Simulation summary

r²SCAN+rVV10 gives the (010) surface of BaBi2O6 (space group Fddd) (4.0 Å film) an ionization potential of 6.96 eV.

hybrid DFT (HSE06) gives a neutral vacancy on the Fr sublattice in francium silver sulfide FrAgS (space group Cmcm) (24-atom cell) (remark: doubtful) a total spin moment per cell of 0.000 μB and a largest local spin magnetic moment μ_spin of 0.000 μB.

hybrid DFT (HSE06) gives Mg4Si3GeP2As6 (space group P1) a cell volume per atom of 22.9 Å3/atom.

DFT (PBEsol) predicts that trigonal BaSi2 has a near-Fermi-level density of states (DOS, window half-width ≈ 0.2 eV) of 0.379 states/eV per atom and a mean Fermi speed of 5.820 10⁵ m/s.

N12-SX predicts that ZrTiSb2 (space group P21) has a near-Fermi-level density of states (DOS, window half-width ≈ 0.2 eV) of 0.383 states/eV per atom.

hybrid DFT (HSE06) gives the (001) surface plane of strontium lanthanum tin oxide SrLa2SnO6 (space group P2_1/c) (9.0 Å film) a mean nearest-neighbour distance of 2.158 Å, a film thickness measured between the outermost atomic centers of 7.686 Å and a minimum atomic pair distance r_min of 1.980 Å.

DFT (r2SCAN) gives a substitutional Cr impurity at the Mo site (next to 3 Se and 3 Te) in a sheet of MoTaSe3Te (1 in 6) a lattice parameter a of 3.455 Å, a unit-cell parameter b of 11.91 Å, an out-of-plane distance between the outermost atoms of 3.868 Å, an average nearest-neighbor distance at the 6-coordinate dopant site of 2.614 Å and a ΔA_atom/A_atom of 0.258 %.

DFT (PBEsol) predicts that a substitutional Si impurity at the C site in lutetium thallium carbide Lu3TlC (space group Pm-3m) (1 in 8) has a substitutional energy of 2.38 eV.

DFT (PBEsol) gives the (100) surface plane of indium aluminum antimonide InAl2Sb3 (space group C2) (20.0 Å film) a γ_surf of 0.54 J m-2.

DFT-LDA gives a neutral Pd vacancy (next to 4 Ga, 2 Mg and 6 Pd) in MgPd5Ga2 (space group I4/mmm) (32-atom cell) a near-Fermi-level density of states (DOS, window half-width ≈ 0.4 eV) of 0.291 states/eV per atom.

PET-OMat-S (machine-learned potential) gives MnCo2Fe3 intermetallic (space group P-3m1) a cell volume per atom of 11.2 Å3/atom.

HSEsol gives a (010) film of Ag2AlF5 (about 14 Å thick (on the ordered crystal's own axes), with Br for the outermost F) a conduction band minimum below the vacuum level of 5.60 eV.

hybrid DFT (HSE06) predicts that TiPd2Zn3 (space group P4mm) (remark: doubtful: it includes the strain energy of another functional's geometry) has an enthalpy of formation of -0.50 eV/atom.

DFT (r2SCAN) gives Pt substituting for Au in La2AuGe (space group P4/mmm) (1 in 8) a near-Fermi-level density of states (DOS, window half-width ≈ 0.4 eV) of 0.729 states/eV per atom.

DFT (PBEsol) predicts that a thin (100)-oriented layer of Sc6CN2 (about 14 Å thick (on the ordered crystal's own axes), with Ga for the outermost Sc) has a work function φ of 4.31 eV.

DFT (r2SCAN) gives a neutral vacancy on the Cs sublattice in cesium potassium iridium hydride Cs2KIrH6 (space group Fm-3m) (40-atom cell, from the pure elements) an energy of formation of 3.14 eV.

DFT (r2SCAN) predicts that the tin silicide SnSi5 (space group Cmc2_1) has a near-Fermi-level density of states (DOS, window half-width ≈ 0.4 eV) of 0.046 states/eV per atom.

DFT-LDA predicts that a substitutional Hf impurity at the Ti site in TiNb6Ga intermetallic (space group Amm2) (1 in 4) (remark: doubtful: it includes the strain energy of another functional's geometry) has a substitutional energy of 0.16 eV.

hybrid DFT (HSE06) gives a substitutional Mn impurity at the Ti site in TiRuPtAl intermetallic (space group P4mm) (1 in 8) a near-Fermi-level density of states (DOS, window half-width ≈ 0.4 eV) of 0.222 states/eV per atom, a spin polarization ratio near the Fermi energy of 5.88 %, a total spin moment per cell of 5.142 μB and a largest local spin magnetic moment μ_spin of 4.312 μB.

DFT (PBEsol) gives ZrV2Mn intermetallic (space group Immm) a Debye temperature derived from elastic moduli of 335.3 K.

DFT (r2SCAN) predicts that the (110) surface plane of La2AuCu intermetallic (space group Pmn2_1) (7.9 Å film) has a near-Fermi-level density of states (DOS, window half-width ≈ 0.2 eV) of 0.910 states/eV per atom.

DFT (PBEsol) gives the (110) surface plane of vanadium selenide V5Se4 (space group I4/m) (6.5 Å film) a work function φ of 3.72 eV.

r²SCAN+D3(BJ) predicts that TeS (space group C2) (remark: doubtful: the cell and its end members may not have kept one structure) has a mixing energy relative to S and Te in the P3221 structure of 21.75 meV per atom.

DFT (PBEsol) gives the (100) surface plane of zirconium tungsten nitride Zr3W3N4 (space group C2) (7.8 Å film) a work function φ of 3.52 eV.